crystal  system  functional  remark  ρ_film (5 nm, 295 K) [micro-ohm cm]  ρ_film (10 nm, 295 K) [micro-ohm cm]  ρ_film (20 nm, 295 K) [micro-ohm cm]  ρ_film (50 nm, 295 K) [micro-ohm cm]
S phase (Al2CuMg)  single-crystalline, specularity parameter p = 0, average over crystal orientations  r²SCAN + a Boltzmann size-effect model  not checked against measurements; its bulk resistivity comes from a calculation that missed its lab check  18.2  12.7  9.67  7.70